Calculated properties

* amorphous silicon oxycarbide with 9% C and no H (modelled as Si42C10O64), reaction Si-O + CH3OH → Si-OCH3 + H-O of one molecule with one Si-O bond, at one 1.68 Å bond picked for a low product, with the attacked Si bonded to 3 O and 1 C, and the leaving O to 2 Si at an angle of 125° to the bond: r2SCAN on r2SCAN+rVV10 geometries (remark: the same calculation in r2SCAN+rVV10 missed its lab check on reaction energies; the glass is a bond-switching model) ΔE_rxn (vs. free molecule + empty glass, negative = favourable) -1.44 eV
* reaction Al(N(CH3)2)2(iPr-amd)* → Al(N(CH3)2)(iPr-amd)* + N(CH3)2* on Al-terminated Ni2Al3(10-11), iPr-amd: N,N'-diisopropylacetamidinate: harmonic transition-state theory on optB88-vdW//rev-vdW-DF2 (remark: the same calculation in rev-vdW-DF2 missed its lab check on barriers) log10(kf/s⁻¹) at 200 °C 9.1, log10(kf/s⁻¹) at 300 °C 9.8, log10(kf/s⁻¹) at 400 °C 10.3, common logarithm of the rate constant of the back reaction in s⁻¹ per site, at 300 °C and unit coverages 2.4, base-10 logarithm of the reactive sticking coefficient at 300 °C 0.0
* AlN(10-10), with one NH2 on each top Al and one H on each top N, Ta atom (in H7N3Ta; bonded to 3 N, and to 2 N of the surface) of the adsorbed product of the step N-H* + N-Ta(NH2)4* → (N)2Ta(NH2)3* + NH3 (earlier: TaCl5 binds at N-H and loses Cl as HCl, then NH3 replaces the grafted group's Cl with NH2, releasing HCl (four times)), coverage 1.08 per nm²: HSE06 ΔSCF on r2SCAN+rVV10 geometries (remark: not checked against measurements; one NH2 had gained or lost an atom beforehand, which the equation doesn't show; the product may have lower forms; less sure for a transition metal in a compound) ΔBE(Ta 4f7/2) vs. gas-phase TaCl5 (reference Ta bonded to 5 Cl) -5.57 eV
* wurtzite ZnO with Ca on 8.33% of the cation sites, (0001) film at +3% biaxial strain, one quasi-random Zn44Ca4O48 cell, lowest unconstrained path found for polarization reversal in 48 formula units: r2SCAN+rVV10 (remark: not checked against measurements) energy barrier for polarization reversal 40.9 meV per formula unit
* the reaction CH3* → CH2* + H* on Si-terminated Mo3Si(110) precovered with 7.4 CH3 per nm², 1.35 nm² cell: optB88-vdW//rev-vdW-DF2 (remark: the same calculation in rev-vdW-DF2 missed its lab check on clean surfaces' barriers; the layer rearranges into a lower form than its reference; the layer has a lower arrangement that the search missed; the barrier may be too high, as the path starts above the reactants' lowest state) reverse barrier height, Eb,rev, from products at infinite separation on the surface 0.66 eV
* α-quartz SiO2 [No. 154], defect pair of Mg on the Si site and S on the O site (MgSi–SO), charge +1, spin 1/2, about C1 symmetry, nucleus: O with 2 Si at 1.61 to 1.64 Å, 3.01 Å from the atom with the most spin: PBEsol on HSE06 geometries (remark: this charge is never the stable one) isotropic ¹⁷O HFCC -14.8 MHz, electron–nuclear dipolar coupling constant T for ¹⁷O (A∥ = A_iso + 2T) -2.41 MHz, ¹⁷O quadrupole coupling constant -5.49 MHz, local spin population from Voronoi analysis 0.018 electrons
* HCOOH on aminated m-HfO2(001) (3.8 bridging NH2 and 3.8 bridging OH per nm²), molecular adsorption, coverage 0.95 nm⁻²: rev-vdW-DF2//r2SCAN+rVV10 (remark: not checked against measurements; the surface is metastable, as it has a lower form; at best metastable, as a reacted form is lower in r2SCAN+rVV10) adsorption energy (negative if bound) -0.82 eV
* hexafluoroacetylacetone (enol form) adsorbed on clean Pt(111), molecular adsorption, coverage 0.94 nm⁻²: r2SCAN+rVV10 adsorbate net charge from Bader analysis -0.41 e, change in surface work function due to the adsorbate 0.01 eV
* zinc-blende ZnSe [No. 216], Cu on the Zn site (CuZn), most stable geometry for each charge state: DD-r2SCAN (remark: not checked against measurements) elastic dipole P at charge -1, Fermi level at the valence band maximum, with Pij = P δij (positive for expansion of the host) -2.0 eV
* single Zn adatom on 1L-MoSe2: rev-vdW-DF2 (remark: the same calculation in r2SCAN+rVV10 missed its lab check on barriers) activation energy for adatom hopping along the easiest direction 0.014 eV
* the gas-phase dissociation TiCl3(Me-amd)⁺ → TiCl2(Me-amd)⁺ + Cl, Me-amd: N,N'-dimethylacetamidinato: ωB97M-V//ωB97X-D3(BJ) (remark: not checked against measurements) dissociation energy (T = 0 K) 1.99 eV
* the reaction CO* → C* + O* on Ru/Si-terminated CsCl-type RuSi(110) precovered with 14.4 Si per nm², 0.97 nm² cell: rev-vdW-DF2 (remark: this method missed its lab check on clean surfaces' barriers; an adsorbed state may be short-lived; the surface itself rearranges) activation barrier relative to the adsorbed reactant 1.10 eV
* Sn-N bond breaking at the oxidized surface of tin nitride (modeled by the cluster Sn(OH)3-NHSn(OH)3) by an aqueous F⁻ etchant, 3 additional explicit waters, etchant concentration 1 mol/L, via initial coordination of the entering group to the metal: LC-ωPBE-D3(BJ)/SMD//B3LYP-D4 (remark: this method missed its lab check; the metal has fewer neighbors than in many solids, so may react far more easily than its film; the metal may hold too few waters; ωB97M-V's barriers on metals are below measured ones; forms with a further bridge, which can be much lower, were left out) log10 of the reaction rate per bond in 1/s from the Eyring equation at 25 °C with 1 M etchant 0.9
* Al$_{7}$BN$_{8}$ [Cm], Bi-for-Al substitution, an ordered alloy, on the 4b site with 4 N neighbours at a mean 1.88 Å: r2SCAN with HSE06 band edges (remark: spin-orbit coupling matters here, and is left out; the host's gap may be too narrow) double donor level (2+/+) above Ev 1.62 eV, double donor level (2+/+) below Ec 3.47 eV, donor level (+/0) above Ev 2.12 eV, donor level (+/0) below Ec 2.97 eV
* Ge dangling bond back-bonded to three O atoms near the GeO2/Ge(111) interface, at a depth of 5.9 Å in amorphous GeO2 from interface 2: HSE06 hybrid DFT (remark: one site in one model; shallow levels aren't counted; its depth differs with its charge) thermodynamically stable charge state with the Fermi level at the Ge valence band maximum 1 e, q(EF = EC), Ge -1 e
* the reaction Rh(C2H4)2(acac)* → Rh(C2H4)2* + acac* on Rh(111) precovered with 1.3 acac per nm², 1.57 nm² cell, acac: acetylacetonate: harmonic transition-state theory on RPBE//rev-vdW-DF2 (remark: any barrier to entering the layer is left out; may be too fast, as any rise to the separated fragments isn't counted) log10 of the reactive uptake coefficient at 300 °C, excluding site blocking by the layer -21.0